Calculations on Bi2 Pd6 Te1 in Immm, orthorhombic with DFT-r2SCAN yield a resistivity times mean free path along worst axis of 27.0 ×10⁻¹⁶ Ω m².
With DFT-r2SCAN, we obtain for Ru5 Sc6 in Immm, orthorhombic a resistivity times mean free path along worst axis of 16.6 ×10⁻¹⁶ Ω m².
With DFT-r2SCAN, we obtain for Ir4 Mg8 Sr1 in I4/mmm, tetragonal a resistivity times mean free path along worst axis of 19.0 ×10⁻¹⁶ Ω m².
With DFT-r2SCAN, we obtain for Cu1 Rh2 Sc3 in P4/mmm, tetragonal a resistivity times mean free path along worst axis of 13.3 ×10⁻¹⁶ Ω m².
With DFT-r2SCAN, we obtain for Nb2 Pd1 Zr2 in I4/mmm, tetragonal a resistivity times mean free path along worst axis of 15.7 ×10⁻¹⁶ Ω m².
With DFT-r2SCAN, we obtain for B4 Fe5 Y2 in Fmmm, orthorhombic a resistivity times mean free path along worst axis of 38.2 ×10⁻¹⁶ Ω m² and a spin polarisation of current of 4 %.
Calculations on YbPtSn in P-62m with DFT-r2SCAN yield a resistivity times mean free path along worst axis of 17.8 ×10⁻¹⁶ Ω m².
With DFT-r2SCAN, we obtain for B5 Nd2 in C2/c, monoclinic a resistivity times mean free path along worst axis of 54.8 ×10⁻¹⁶ Ω m² and a spin polarisation of current of -1 %.